First-principles data

| crystal | symmetry | system | functional | remark | result |
|---|---|---|---|---|---|
| KAg2SbSe4 | I-42m | +1% biaxial strain in the (100) plane | DFT (r2SCAN) | without LO-TO splitting | highest zone-center phonon 248 cm-1 |
| Cs2BiOF5 | I4mm | - | DFT (PBEsol) | - | electron effective mass 1.23 m_e |
| MgB<sub>2</sub>GeN<sub>4</sub> | I-42m | uniaxially strained by -2.4% along [100] | hybrid DFT (HSE06) | - | calculated smallest direct gap 4.477 eV |
| SrCdZnSi2 | I-4m2 | - | DFT (PBEsol) | - | formation energy -0.28 eV/atom |
| AlPt<sub>2</sub>Si<sub>2</sub> | C2/m | - | hybrid DFT (HSE06) | - | volume 16.0 Å³/atom |
| Sr<sub>2</sub>AgZn | P4/mmm | - | DFT (PBEsol) | doubtful | mean Fermi velocity 4.414 10⁵ m/s |
| B<sub>3</sub>AlP<sub>3</sub>As | Pmm2 | - | PET-OMat-S (machine-learned potential) | without LO-TO splitting | highest zone-center phonon 737 cm-1 |
| Cu<sub>2</sub>FeCl<sub>4</sub> | I-42m | - | HSE03 | - | calculated band gap 2.65 eV |
| Mo<sub>2</sub>O<sub>2</sub>Br<sub>7</sub>Cl | P1 | - | SevenNet-0+D3(BJ) (machine-learned potential) | - | bulk modulus 31 GPa |
| Hf<sub>2</sub>V<sub>3</sub>Pt | R-3m | +1.5% [0001] uniaxial strain, lateral dimensions fixed | hybrid DFT (HSE06) | - | calculated band gap 0.00 eV |
| LaInOSe2 | Aem2 | - | optB86b-vdW | - | calculated smallest direct gap 0.872 eV |
| Zr<sub>3</sub>FeO | Pm-3m | - | PBEsol+DMFT | not the ground state | largest lasting moment of a d shell in the paramagnet 2.338 μB; largest instantaneous moment of a d shell 2.650 μB |